Simulation summary

When a S_Zn center in zinc-blende ZnS (ground-state structure at each charge state q) is calculated with DFT-r2SCAN (remark: not checked against measurements), the Ω_rel at q = 0 is 9.2 Å3, the minimum dE_f/dε over defect orientations for biaxial tensile strain in the (001) plane, charge state 0 is -36 meV/%, the maximum dE_f/dε over defect orientations for biaxial tensile strain in the (001) plane, charge state 0 is -36 meV/%, the strain derivative of the defect formation energy for uniaxial stress along [110] (tensile strain positive), charge state 0, minimum over defect orientations is -36 meV/% and the dE_f/dε for uniaxial stress ∥ [110] (ε > 0 in tension, q = 0, max. over orientations) is -2 meV/%.
We ran DFT-r2SCAN on the (F_i–Be_Si) defect complex in 4H-SiC (ground-state structure at each charge state q) (remark: not checked against measurements) and found that its relaxation volume in charge state -1 with the Fermi level at the valence band maximum is 8.2 Å3, its relaxation volume in charge state -1 with the Fermi level at the conduction band minimum is 7.8 Å3, its gradient of formation energy against tensile biaxial strain, (001) plane, charge -1, p-type limit (EF at VBM) is 9 meV/%, its strain derivative of the defect formation energy for uniaxial stress along [100] (tensile strain positive), charge state -1, EF at the VBM, minimum over defect orientations is -5 meV/% and its max ∂E_form/∂ε for [100] uniaxial stress, tension positive, maximum taken over orientations, charge state q = -1, εF = VBM is 19 meV/%.
We ran RPBE on the (Vac_Au–Ta_Au) defect complex in fcc Au (at the global minimum of its migration energy profile) (remark: the same calculation in PBEsol missed its lab check) and found that its Ω_rel is -7.7 Å3.
We ran DFT-r2SCAN on the (Ti_Hf–Mg_Hf) defect complex in monoclinic HfO2 (ground-state structure at each charge state q) (remark: not checked against measurements) and found that its relaxation volume in charge state -2 with the Fermi level at the valence band maximum is -1.7 Å3, its relaxation volume in charge state -2 with the Fermi level at the conduction band minimum is -3.4 Å3, its gradient of formation energy against tensile biaxial strain, (001) plane, charge -2, p-type limit (EF at VBM) is 52 meV/% and its strain derivative of the defect formation energy under uniaxial tension along [100], charge state -2, Fermi level at the VBM is -63 meV/%.